formula	symmetry	case	method	result
S5Te3W4	Cm	-	PBE+D3(BJ)	hole conductivity effective mass (directional harmonic mean) 0.940 m0
Ba2O3Sr	P-3m1	under 1 GPa	SevenNet-l3i5 (machine-learned potential)	average volume per atom 20.3 Å^3/atom